Computed values

The reaction MoH2(C5H5)* + H2 → MoH3(C5H5)* + H* (with that H on an atom that held the fragment) on amorphous WO3 with 4.1 OH per nm² (a model of tungsten's native oxide), carrying the product of O-H* + MoCp2H2 → O-MoH2(C5H5)* + CpH (1.46 nm² periodic slab, gas held at 10 Pa) was studied in transition-state theory on r2SCAN+rVV10 (remark: not checked against measurements; a higher saddle may lie on the way; an unconfirmed saddle; its electronic state is in doubt; one patch of a glass that a learned potential made), where its log10 of the backward rate constant (s⁻¹) at 250 °C equals 3.5. Within transition-state theory on r2SCAN+rVV10, the reaction [C6H5FN]* + MoCl5 → Cl* + [C6H5FN]MoCl4 at a full inhibitor layer of FC6H4NH2 (bound by FC6H4NH2 + OH* → C6H5NF* + H2O; 3.6 per nm²) on a-Al2O3 with a surface OH coverage of 7.2 per nm² (1.11 nm² periodic slab, gas held at 10 Pa) (remark: not checked against measurements; from a constrained structure, not a true saddle; in the adsorbed product the ligand only bridges to the surface; one patch of a glass that a learned potential made; the constraint may raise the top; the slab has a lower form; with estimated vibrations) is found to have a log10 of the backward rate constant (s⁻¹) at 400 °C of 11.8.